First-principles data

1. WMoO6, sheet, in-plane strain: -1%, biaxial: r2SCAN directionally averaged hole effective mass (harmonic mean) 1.154 m_e, total energy per atom referenced to zero strain 2.913 meV/atom, average in-plane stress σ_2D (+ tensile, − compressive) -2.405 N/m
2. VMnP2S6 [C2]: r2SCAN+rVV10 (remark: doubtful) directionally averaged hole effective mass (harmonic mean) 2.866 m_e
3. LaHf2TaO8 [I-4], fixed LuHf2TaO8 cell: PBE directionally averaged hole effective mass (harmonic mean) 2.206 m_e
4. KLiNb2O6 [R3m], -1.6% (0001) biaxial strain: PBEsol (remark: doubtful) directionally averaged hole effective mass (harmonic mean) 1.967 m_e
5. In3Ga2AlP6 [Cm], +2% [100] uniaxial strain, lateral dimensions fixed: r2SCAN directionally averaged hole effective mass (harmonic mean) 0.229 m_e, total energy per atom referenced to zero strain 4.134 meV/atom, uniaxial tensile stress (negative in compression) 2.948 GPa
6. Sc4InAlN6 [Cm]: WC directionally averaged hole effective mass (harmonic mean) 0.621 m_e
7. Li2TaAsO6 [R3], -1.2% biaxial strain in the (0001) plane: PBE (remark: doubtful) directionally averaged hole effective mass (harmonic mean) 2.148 m_e
8. W4S7Se [P3m1], +3.6% shear strain between [1-100] and [0001]: PBE+D3(BJ) directionally averaged hole effective mass (harmonic mean) 0.822 m_e, total energy per atom referenced to zero strain 1.527 meV/atom, shear stress τ 0.732 GPa
9. CsRbSnF6 [P3m1], +2% biaxial strain in the (10-10) plane, other dimensions held: PBEsol (remark: doubtful) directionally averaged hole effective mass (harmonic mean) 8.454 m_e
10. Ga3AlO6 [Cm], [100]–[010] shear strain: +1.5%: rSCAN directionally averaged hole effective mass (harmonic mean) 3.402 m_e
11. Be2YN2Cl [P-6m2]: r2SCAN (remark: doubtful) directionally averaged hole effective mass (harmonic mean) 1.197 m_e
12. trirutile MgTa2O6, at 16 gigapascals: WC directionally averaged hole effective mass (harmonic mean) 1.792 m_e
13. InGaSe2 [P-6m2]: GLLB-SC directionally averaged hole effective mass (harmonic mean) 0.312 m_e
14. Au2PbS3 [Cc], +1% uniaxial strain along [010], other dimensions held: optB86b-vdW directionally averaged hole effective mass (harmonic mean) 0.367 m_e
15. Sr2AlNbO6 [P4/mmm]: mBJ (remark: doubtful) directionally averaged hole effective mass (harmonic mean) 1.458 m_e
16. SnGe2SiO8 [C2]: PBE directionally averaged hole effective mass (harmonic mean) 3.685 m_e
17. SrCaTi2O6 [P4/mmm]: optB86b-vdW (remark: doubtful) directionally averaged hole effective mass (harmonic mean) 1.164 m_e
18. BiTaSe4 [I41/a]: LDA directionally averaged hole effective mass (harmonic mean) 0.472 m_e
19. WMoTe4, sheet, in-plane strain: +2.4%, biaxial: revTPSS directionally averaged hole effective mass (harmonic mean) 0.486 m_e
20. Al3InO6 [R3]: PBE directionally averaged hole effective mass (harmonic mean) 2.188 m_e
21. ilmenite-type MgSnO3 [R-3], -0.5% (0001) biaxial strain: PBEsol directionally averaged hole effective mass (harmonic mean) 1.775 m_e, total energy per atom referenced to zero strain 0.727 meV/atom, ⟨σ_∥⟩ (tension positive) -1.783 GPa
22. PbSe, sheet, in-plane strain: -1.2%, biaxial: optB88-vdW directionally averaged hole effective mass (harmonic mean) 0.134 m_e, total energy per atom referenced to zero strain 3.599 meV/atom, average in-plane stress σ_2D (+ tensile, − compressive) -1.020 N/m
23. LiScF4 [R-3m], [0001]–[1-100] shear strain: +4.5%: vdW-DF2 directionally averaged hole effective mass (harmonic mean) 2.422 m_e, total energy per atom referenced to zero strain 2.981 meV/atom, shear stress τ 1.845 GPa
24. CsSnBrI2 perovskite [P4/mmm], +1.5% biaxial strain in the (001) plane: PBEsol (remark: doubtful: the gap is so narrow that the bands may be inverted) directionally averaged hole effective mass (harmonic mean) 0.028 m_e
25. BiAlO3 [R3m]: PBE directionally averaged hole effective mass (harmonic mean) 1.405 m_e
26. PbZrN2 [P4/nmm]: PBEsol directionally averaged hole effective mass (harmonic mean) 0.232 m_e
27. YGa2AlN4 [P2/m]: LDA (remark: doubtful) directionally averaged hole effective mass (harmonic mean) 0.606 m_e
28. GeSiO4 [P-6m2], at 4 gigapascals: PBEsol (remark: doubtful) directionally averaged hole effective mass (harmonic mean) 1.785 m_e
29. Sr2HfTiO6 [C2/m]: r2SCAN (remark: doubtful) directionally averaged hole effective mass (harmonic mean) 1.646 m_e
30. CdHgZn2S4 [Cm], -2.4% (010) biaxial strain: PBE directionally averaged hole effective mass (harmonic mean) 0.323 m_e, total energy per atom referenced to zero strain 8.302 meV/atom, ⟨σ_∥⟩ (tension positive) -2.239 GPa
31. GaAl2P3 [P3m1], -1.5% (11-20) biaxial strain: LDA directionally averaged hole effective mass (harmonic mean) 0.283 m_e
32. Pb2SbTaO6 [Amm2]: LDA directionally averaged hole effective mass (harmonic mean) 0.478 m_e